Simulation summary

SrMg5Sb2As2 (P-3m1)
functional: DFT-r2SCAN
hole mass in the lightest direction: 0.83 mₑ
hole mass in the heaviest direction: 3.84 mₑ
density-of-states mass of the holes: 2.31 mₑ
holes' distance to the next band at their edge: 0.00 eV
holes' least distance to the next band, among the states near their edge: 0.00 eV
distance from the holes' edge to the other spin's: 0.00 eV

SnCl2F2 (Cmce)
functional: rev-vdW-DF2
energy of formation: -1.79 eV/atom

K3Cu2AuAs2 (C2/m)
functional: r2SCAN+rVV10
calculated Kane energy of the transition across the least direct gap: 1.32 eV

Mg2Ru2Ge (P4/mbm)
functional: DFT-r2SCAN
density: 6.46 g/cm³
energy above competing phases: 27 meV/atom
cohesive energy: 4.22 eV/atom
states at Fermi level: 0.46 per eV per atom